{"compound": "VNiSi", "space_group": "F-43m", "system": "+1.12% shear strain between [001] and [110]", "method": "DFT (PBEsol)", "net spin moment [μB per atom]": 0.3}
{"compound": "BaCuF₂Cl₂", "space_group": "No. 166", "method": "DFT (PBEsol)", "net spin moment [μB per atom]": 0.2}
{"compound": "Fe₄HgPb", "space_group": "No. 187", "method": "DFT-LDA", "remark": "doubtful", "net spin moment [μB per atom]": 1.6}
{"compound": "monostrontium ruthenate", "space_group": "No. 140", "method": "r2SCAN meta-GGA", "net spin moment [μB per atom]": 0.4, "lab value": "SrRuO3 (perovskite): saturation moment per atom = 0.32 μB (approximate, ground state)"}